Calculations on the reaction H2(g) + C2H5* → H* + C2H6(g) (exchange with a surface group; the molecule's H atom bonds to the surface group's C atom, and the rest of the molecule stays on the surface) at a surface Ga atom on otherwise H-covered GaN(0001) (H on three top atoms in four, a neighbouring Ga bears H, 1.05 nm² cell) with ωB97M-V//r2SCAN+rVV10 (remark: not checked against measurements) yield an adsorption energy of the reactant before it reacts (negative values mean binding) of -0.26 eV, an energy of reaction between isolated reactants and isolated products of -0.03 eV, a ΔE_rxn from the separated reactants to the adsorbed products, prior to desorption of -0.54 eV and an energy cost of desorbing the gaseous product from the surface of 0.51 eV.
Calculations on gaseous Al(N(CH3)2)2F with PBE0-D3(BJ) yield a total dipole moment of 1.98 D, an orbital energy of the HOMO, ε_HOMO of -6.17 eV, a computed energy gap between the HOMO and LUMO of 5.72 eV, a zero-point vibrational energy (ZPVE) of 440.1 kJ mol⁻¹ and a S°(298 K) of 433 J/(mol K).